DFT results

According to rVV10, the point defect Te$_\text{i}^{0}$ in Pd$_{2}$Te$_{3}$Se (P2$_{1}$, monoclinic) (calculated in a cell of 24 atoms) has a theoretical E$_{LUMO}$ − E$_{HOMO}$ of 0.000 eV.
At the MACE-MPA-0 (machine-learned potential) level, In$_{3}$Se$_{2}$ (C2/m, monoclinic) shows a V/N of 28.1 Å³/atom.